Simulation summary

We ran HSE12 on 4Hb-TaS₂ and found that its electronic DOS in a window of about ±0.4 eV centered on the Fermi energy is 0.399 states/eV per atom.
We ran GGA-PBEsol on VMnCoPt (P-1) (remark: doubtful) and found that its longitudinal acoustic velocity (polycrystalline average) is 6.025 km/s, its speed of sound (shear waves, polycrystal) is 3.564 km/s and its Debye temperature (elastic) is 511.6 K.
We ran r2SCAN+rVV10 on a sheet of BiSb₂GaTe₆ (P1) (2 layers thick) and found that its calculated minimum direct energy gap is 0.795 eV.
When a neutral Ge vacancy (site 2 of 8) in Ge8S3Se4Te (Cm) (48-atom cell, from the pure elements) is calculated with mBEEF (remark: doubtful: it includes the strain energy of another functional's geometry), the E_form is -0.20 eV.
We ran r²SCAN on Ti₆VSb₂ (P-62m) and found that its a is 7.281 angstrom and its unit-cell parameter c is 3.513 angstrom.
When YbBr₂ (Pbcn) is calculated with HSE (remark: doubtful), the calculated minimum direct energy gap is 3.064 eV.
When the neutral point defect Clᵢ in K₂NaSbCl₆ (R3) (calculated in a cell of 30 atoms) is calculated with GGA-PBEsol, the total spin magnetic moment of the cell is 1 μB and the maximum atom-resolved spin moment is 0.193 μB.
We ran HSE12s on CdHg₄SSe₄ (0 1 0) (Imm2) (6.5 Å thick) and found that its conduction band minimum below the vacuum level is 4.44 eV.
When LaAuGa₂ (Cmcm) is calculated with rev-vdW-DF2, the electronic DOS in a window of about ±0.4 eV centered on the Fermi energy is 0.376 states/eV per atom.
We ran HSE12s on LaNi₃GaB (P-31m) and found that its electronic DOS in a window of about ±0.4 eV centered on the Fermi energy is 0.494 states/eV per atom.
When Na₂Sc₂TiSn₃O₁₂ (R3) is calculated with HSE, the calculated energy gap is 4.63 eV.
When the neutral point defect v_Se (next to 1 Sn and 2 Ti) in a sheet of ZrTi₂Sn₂Se₁₀ (calculated in a cell of 30 atoms) is calculated with HSEsol (remark: doubtful: the moment doesn't fit the electron count, so bands are partly filled on this k-mesh), the calculated largest gap near EF is 0.651 eV, the calculated ε(lowest unoccupied) − ε(highest occupied) is 0.000 eV, the total spin magnetic moment of the cell is 1 μB and the maximum atom-resolved spin moment is 0.500 μB.
We ran r²SCAN on SrMgAg₂Ga₂ (11-20) (P-3m1) (9.0 Å thick) and found that its WF is 3.67 eV.
We ran DD-r2SCANH on N substituting for O (site 3 of 4) in Mg3Zn4O7 (C2) (1 in 14) and found that its calculated ε(lowest unoccupied) − ε(highest occupied) is 3.604 eV, its total spin magnetic moment of the cell is 1 μB and its maximum atom-resolved spin moment is 0.696 μB.
We ran r2SCAN+rVV10 on the (11-20) surface of CdHgTe2 (P3m1) (6.9 Å film) (remark: doubtful: it includes the strain energy of another functional's geometry) and found that its surface energy γ is 0.29 J/m².
When NiTeO₄ (Imma) is calculated with HSE (remark: not the ground state), the maximum atom-resolved spin moment is 1.735 μB.